LiIrF4 in P21/c / hybrid DFT (HSE06) / calculated minimum direct energy gap 3.32 eV
rhombohedral Re5Os2B4 in No. 160 / DFT (r2SCAN) / shear elastic modulus 229 GPa / elastic modulus (E) 571 GPa